Simulation summary

| formula | space group | case | method | remark | result |
|---|---|---|---|---|---|
| wurtzite AlN | P63mc | Zn on Al's site next to a vacancy of Al, net spin 3 μB at charge -1 and 2 μB at charge -2 | r²SCAN | the spin is unsure; the pair isn't bound at some charges; such values missed their lab check | Franck–Condon shift dFC in charge state -1, from the geometry of charge state -2 0.51 eV; Huang–Rhys S of the final charge state -1 after a vertical transition at the geometry of charge state -2 7.3; effective phonon energy ħΩ in charge state -1, along the -1/-2 configuration coordinate 56 meV; Franck–Condon shift dFC in charge state -2, from the geometry of charge state -1 0.52 eV; Huang–Rhys S of the final charge state -2 after a vertical transition at the geometry of charge state -1 7.0; effective phonon energy ħΩ in charge state -2, along the -1/-2 configuration coordinate 61 meV |
| Si (elemental silicon) | - | pair made of a substitutional Al impurity and a C interstitial, spin state with total moment 0 μB for defect charge +1 and 1 μB for defect charge 0, metastable form of the defect at charge 0 | HISS | it has rearranged away from the named sites; the same atoms are lower as another defect; such values missed their lab check | Franck–Condon shift dFC in charge state +1, from the geometry of charge state 0 0.06 eV; Huang–Rhys S of the final charge state +1 after a vertical transition at the geometry of charge state 0 2.2; effective phonon energy ħΩ in charge state +1, along the +1/0 configuration coordinate 26 meV; Franck–Condon shift dFC in charge state 0, from the geometry of charge state +1 0.06 eV; Huang–Rhys S of the final charge state 0 after a vertical transition at the geometry of charge state +1 2.3; effective phonon energy ħΩ in charge state 0, along the +1/0 configuration coordinate 28 meV |
| HfZrO4 | Pc | Al on Zr's site next to interstitial H, net spin 1 μB at charge -1 and 0 μB at charge -2, in a metastable form at charge -2 | HISS | one charge is never the lowest (negative U); from an extrapolated curve; such values missed their lab check | Franck–Condon shift dFC in charge state -2, from the geometry of charge state -1 1.08 eV; Huang–Rhys S of the final charge state -2 after a vertical transition at the geometry of charge state -1 30 |
| bixbyite In2O3 | Ia-3 | Pd on In's site, on the In site with 6 O neighbours at a mean 2.18 Å, net spin 0 μB at charge +1 and 1 μB at charge 0 | HSE06 | from an extrapolated curve; such values missed their lab check | Franck–Condon shift dFC in charge state 0, from the geometry of charge state +1 1.20 eV; Huang–Rhys S of the final charge state 0 after a vertical transition at the geometry of charge state +1 29 |
| cassiterite (tin(IV) oxide) | - | Cu replacing Sn, N↑ − N↓ equivalent to 2 μB at q = -1 and 1 μB at q = -2 | DD-r2SCAN | such values missed their lab check | Franck–Condon shift dFC in charge state -1, from the geometry of charge state -2 0.90 eV; Huang–Rhys S of the final charge state -1 after a vertical transition at the geometry of charge state -2 15; effective phonon energy ħΩ in charge state -1, along the -1/-2 configuration coordinate 53 meV; Franck–Condon shift dFC in charge state -2, from the geometry of charge state -1 0.94 eV; Huang–Rhys S of the final charge state -2 after a vertical transition at the geometry of charge state -1 17; effective phonon energy ħΩ in charge state -2, along the -1/-2 configuration coordinate 50 meV |
| α-aluminum(III) oxide | R-3c | pair made of C replacing Al and a missing O atom, spin state with total moment 0 μB for defect charge +3 and 1 μB for defect charge +2, metastable form of the defect at charge +2 | DD-r2SCAN | it has rearranged away from the named sites; one charge is never the lowest (negative U); an unsure charge correction; such values missed their lab check | Franck–Condon shift dFC in charge state +3, from the geometry of charge state +2 1.85 eV; Huang–Rhys S of the final charge state +3 after a vertical transition at the geometry of charge state +2 28; effective phonon energy ħΩ in charge state +3, along the +3/+2 configuration coordinate 59 meV; Franck–Condon shift dFC in charge state +2, from the geometry of charge state +3 1.78 eV; Huang–Rhys S of the final charge state +2 after a vertical transition at the geometry of charge state +3 27; effective phonon energy ħΩ in charge state +2, along the +3/+2 configuration coordinate 58 meV |
| monoclinic HfO2 | P21/c | Mg on Hf's site next to interstitial H, net spin 1 μB at charge -2 and 0 μB at charge -3, in a metastable form at charge -2 | r²SCAN | one charge is never the lowest (negative U); the pair isn't bound at some charges; such values missed their lab check | Franck–Condon shift dFC in charge state -2, from the geometry of charge state -3 1.65 eV |
| C | Fd-3m | Y on C's site, net spin 1 μB at charge 0 and 0 μB at charge -1 | HISS | such values missed their lab check | Franck–Condon shift dFC in charge state 0, from the geometry of charge state -1 0.35 eV; Huang–Rhys S of the final charge state 0 after a vertical transition at the geometry of charge state -1 12; effective phonon energy ħΩ in charge state 0, along the 0/-1 configuration coordinate 29 meV; Franck–Condon shift dFC in charge state -1, from the geometry of charge state 0 0.45 eV; Huang–Rhys S of the final charge state -1 after a vertical transition at the geometry of charge state 0 25; effective phonon energy ħΩ in charge state -1, along the 0/-1 configuration coordinate 18 meV |
| GaAs (gallium monoarsenide) | - | interstitial As, spin state with total moment 0 μB for defect charge +1 and 1 μB for defect charge 0, metastable form of the defect at charge 0 | HISS | from an extrapolated curve; such values missed their lab check | Franck–Condon shift dFC in charge state 0, from the geometry of charge state +1 0.69 eV |
| 4H-SiC | P63mc | Al on C's site, on the quasi-cubic site of C, net spin 1 μB at charge +2 and 2 μB at charge +1, in a metastable form at charge +1 | HISS | the same atoms are lower as another defect; the spin is unsure; such values missed their lab check | Franck–Condon shift dFC in charge state +2, from the geometry of charge state +1 0.75 eV; Huang–Rhys S of the final charge state +2 after a vertical transition at the geometry of charge state +1 19; effective phonon energy ħΩ in charge state +2, along the +2/+1 configuration coordinate 37 meV; Franck–Condon shift dFC in charge state +1, from the geometry of charge state +2 1.20 eV; Huang–Rhys S of the final charge state +1 after a vertical transition at the geometry of charge state +2 38; effective phonon energy ħΩ in charge state +1, along the +2/+1 configuration coordinate 30 meV |
| GaN (gallium mononitride) | - | pair made of In replacing Ga and interstitial N, N↑ − N↓ equivalent to 1 μB at q = +2 and 2 μB at q = +1 | HSE06 | the pair isn't bound at some charges; such values missed their lab check | Franck–Condon shift dFC in charge state +2, from the geometry of charge state +1 0.80 eV; Huang–Rhys S of the final charge state +2 after a vertical transition at the geometry of charge state +1 22; effective phonon energy ħΩ in charge state +2, along the +2/+1 configuration coordinate 32 meV; Franck–Condon shift dFC in charge state +1, from the geometry of charge state +2 1.03 eV; Huang–Rhys S of the final charge state +1 after a vertical transition at the geometry of charge state +2 25; effective phonon energy ħΩ in charge state +1, along the +2/+1 configuration coordinate 39 meV |
| monoclinic zirconium(IV) oxide | P21/c | interstitial O, N↑ − N↓ equivalent to 0 μB at q = 0 and 1 μB at q = -1 | DD-r2SCAN | a lower electronic state was found; one charge is never the lowest (negative U); such values missed their lab check | Franck–Condon shift dFC in charge state 0, from the geometry of charge state -1 3.02 eV |
| zinc-blende Si0.5Ge0.5 | F-43m | pair made of Ga replacing Si and a missing Ge atom, ordered alloy, total magnetic moment 0 μB for q = +1 and 1 μB for q = 0 | DD-r2SCAN | the same atoms are lower as another defect; such values missed their lab check | Franck–Condon shift dFC in charge state +1, from the geometry of charge state 0 0.10 eV; Huang–Rhys S of the final charge state +1 after a vertical transition at the geometry of charge state 0 9.8; effective phonon energy ħΩ in charge state +1, along the +1/0 configuration coordinate 11 meV; Franck–Condon shift dFC in charge state 0, from the geometry of charge state +1 0.10 eV; Huang–Rhys S of the final charge state 0 after a vertical transition at the geometry of charge state +1 11; effective phonon energy ħΩ in charge state 0, along the +1/0 configuration coordinate 10 meV |
| c-boron nitride | - | Cr replacing B, N↑ − N↓ equivalent to 4 μB at q = -1 and 5 μB at q = -2 | DD-r2SCAN | such values missed their lab check | Franck–Condon shift dFC in charge state -1, from the geometry of charge state -2 0.45 eV; Huang–Rhys S of the final charge state -1 after a vertical transition at the geometry of charge state -2 3.7; effective phonon energy ħΩ in charge state -1, along the -1/-2 configuration coordinate 108 meV; Franck–Condon shift dFC in charge state -2, from the geometry of charge state -1 0.44 eV; Huang–Rhys S of the final charge state -2 after a vertical transition at the geometry of charge state -1 3.7; effective phonon energy ħΩ in charge state -2, along the -1/-2 configuration coordinate 105 meV |
| cubic yttrium sesquioxide | - | Cl replacing O, N↑ − N↓ equivalent to 0 μB at q = +1 and 1 μB at q = 0 | HISS | from an extrapolated curve; such values missed their lab check | Franck–Condon shift dFC in charge state 0, from the geometry of charge state +1 1.30 eV; Huang–Rhys S of the final charge state 0 after a vertical transition at the geometry of charge state +1 33 |
| InGaZnO4 (indium gallium zinc oxide) | P2/m | pair made of Li replacing Zn and Li replacing Zn, cation-ordered cell, M = 0 μB at charge 0, M = 1 μB at charge -1, metastable structure in charge state -1 | r²SCAN | less sure for a partly filled level; one charge would lose its carrier to a band; from an extrapolated curve; such values missed their lab check | Franck–Condon shift dFC in charge state 0, from the geometry of charge state -1 1.99 eV; Franck–Condon shift dFC in charge state -1, from the geometry of charge state 0 3.99 eV |
| GaP (gallium monophosphide) | - | Hf replacing Ga, N↑ − N↓ equivalent to 1 μB at q = 0 and 2 μB at q = -1 | r²SCAN | such values missed their lab check | Franck–Condon shift dFC in charge state 0, from the geometry of charge state -1 0.06 eV; Huang–Rhys S of the final charge state 0 after a vertical transition at the geometry of charge state -1 2.7; effective phonon energy ħΩ in charge state 0, along the 0/-1 configuration coordinate 18 meV; Franck–Condon shift dFC in charge state -1, from the geometry of charge state 0 0.06 eV; Huang–Rhys S of the final charge state -1 after a vertical transition at the geometry of charge state 0 2.6; effective phonon energy ħΩ in charge state -1, along the 0/-1 configuration coordinate 18 meV |
| ZrSiO4 (zirconium(IV) silicate) | I41/amd | P replacing Si, spin state with total moment 1 μB for defect charge 0 and 0 μB for defect charge -1, metastable form of the defect at charge 0 | HSE06 | one charge is never the lowest (negative U); it has rearranged away from the named sites; such values missed their lab check | Franck–Condon shift dFC in charge state 0, from the geometry of charge state -1 2.83 eV; Franck–Condon shift dFC in charge state -1, from the geometry of charge state 0 2.14 eV |
| hexagonal La2O3 | P-3m1 | Ni on La's site, net spin 1 μB at charge -2 and 0 μB at charge -3 | HISS | it has rearranged away from the named sites; a lower electronic state was found; such values missed their lab check | Franck–Condon shift dFC in charge state -2, from the geometry of charge state -3 1.29 eV; Huang–Rhys S of the final charge state -2 after a vertical transition at the geometry of charge state -3 49; effective phonon energy ħΩ in charge state -2, along the -2/-3 configuration coordinate 22 meV; Franck–Condon shift dFC in charge state -3, from the geometry of charge state -2 1.69 eV; Huang–Rhys S of the final charge state -3 after a vertical transition at the geometry of charge state -2 66; effective phonon energy ħΩ in charge state -3, along the -2/-3 configuration coordinate 23 meV |
| beta-trisilicon tetranitride | - | pair made of Hf replacing Si and an O interstitial, spin state with total moment 1 μB for defect charge -1 and 0 μB for defect charge -2, metastable form of the defect at charge -2 | DD-r2SCAN | one charge is never the lowest (negative U); such values missed their lab check | Franck–Condon shift dFC in charge state -1, from the geometry of charge state -2 1.28 eV; Huang–Rhys S of the final charge state -1 after a vertical transition at the geometry of charge state -2 32; effective phonon energy ħΩ in charge state -1, along the -1/-2 configuration coordinate 35 meV; Franck–Condon shift dFC in charge state -2, from the geometry of charge state -1 1.62 eV; Huang–Rhys S of the final charge state -2 after a vertical transition at the geometry of charge state -1 42; effective phonon energy ħΩ in charge state -2, along the -1/-2 configuration coordinate 35 meV |
| low quartz (silicon(IV) oxide) | - | B interstitial, spin state with total moment 0 μB for defect charge -1 and 1 μB for defect charge -2, metastable form of the defect at charge -2 | r²SCAN | from an extrapolated curve; such values missed their lab check | Franck–Condon shift dFC in charge state -2, from the geometry of charge state -1 1.24 eV; Huang–Rhys S of the final charge state -2 after a vertical transition at the geometry of charge state -1 33 |
| zinc-blende ZnS | F-43m | missing Zn atom, N↑ − N↓ equivalent to 1 μB at q = -1 and 0 μB at q = -2 | HISS | one charge is never the lowest (negative U); such values missed their lab check | Franck–Condon shift dFC in charge state -1, from the geometry of charge state -2 0.45 eV; Huang–Rhys S of the final charge state -1 after a vertical transition at the geometry of charge state -2 23; effective phonon energy ħΩ in charge state -1, along the -1/-2 configuration coordinate 17 meV; Franck–Condon shift dFC in charge state -2, from the geometry of charge state -1 0.57 eV; Huang–Rhys S of the final charge state -2 after a vertical transition at the geometry of charge state -1 28; effective phonon energy ħΩ in charge state -2, along the -1/-2 configuration coordinate 18 meV |
| luzonite Ga0.75Al0.25As | P-43m | Ca replacing Ga, atomically ordered alloy | DD-RSH-CAM | unreliable, as a larger cell changes the relaxation energy greatly; this method missed its lab check on levels | lattice relaxation energy for electron capture by the 0 charge state 0.19 eV; average phonon energy ⟨ħω⟩ for electron trapping at a defect of charge 0 21 meV |
| GaSb (gallium(III) antimonide) | - | Ni replacing Ga, N↑ − N↓ equivalent to 2 μB at q = -1 and 1 μB at q = -2 | HISS | such values missed their lab check | Franck–Condon shift dFC in charge state -1, from the geometry of charge state -2 0.13 eV; Huang–Rhys S of the final charge state -1 after a vertical transition at the geometry of charge state -2 11; effective phonon energy ħΩ in charge state -1, along the -1/-2 configuration coordinate 12 meV; Franck–Condon shift dFC in charge state -2, from the geometry of charge state -1 0.12 eV; Huang–Rhys S of the final charge state -2 after a vertical transition at the geometry of charge state -1 10; effective phonon energy ħΩ in charge state -2, along the -1/-2 configuration coordinate 11 meV |